Calculations on an O vacancy with added N near the interface of GeO2 on Ge(001) (0.4 Å into the amorphous GeO2 from interface 1) with HISS (remark: one site in one model; the same calculation in HSE06 missed its lab check) yield a transition level above valence band of Ge (+1/-1) of 0.16 eV.